Computed values

Ca₂Mg₂AsSe₂Cl in Imm2, No. 44; HSE06; calculated density 3.480 g cm⁻³; average nearest-neighbor distance 2.732 Å; unit-cell parameter a 5.600 Å; b 5.800 Å; c 11.67 Å; avg. distance from Ca to its 6 NNs 2.895 Å